{"compound": "a-La2O3/a-HfO2 interface with a nearby oxygen vacancy", "system": "4.5 Å from interface 2 in a-La2O3, coordinated by 4 La", "method": "r2SCAN", "remark": "one site in one model; shallow levels aren't counted; a lower structure may be missing", "equilibrium trap charge state with EF at Ev of a-La2O3 [e]": 2, "stable charge state with the Fermi level at the conduction band minimum of a-La2O3 [e]": 0.00}